{"formula": "radium calcium tungsten oxide (Ra2CaWO6)", "sg": "Fm-3m, No. 225", "case": "temperature: 900, bands: hse06, carriers: electrons, doping: 19", "xc": "phonons at Γ and the response to a field (r2SCAN+U)", "static permittivity, as AMSET was given it": 24.1, "polar phonon's effective energy [meV]": 57}
{"formula": "Sn2In6Cd2AsP9", "sg": "C2, No. 5", "xc": "r2SCAN+rVV10", "magnetic moment [μB/atom]": 0.00}
{"formula": "potassium thallium copper oxide (KTl3Cu4O4)", "sg": "C2, No. 5", "case": "temperature: 300, bands: hse06, carriers: holes, doping: 19", "xc": "phonons at Γ and the response to a field (r2SCAN+U)", "static permittivity, as AMSET was given it": 12.5, "polar phonon's effective energy [meV]": 21}
{"formula": "CuCsSiS4", "sg": "I4/mcm, No. 140", "xc": "r2SCAN", "density [g/cm³]": 2.64, "energy above competing phases [meV/atom]": 38, "cohesive energy [eV/atom]": 3.83}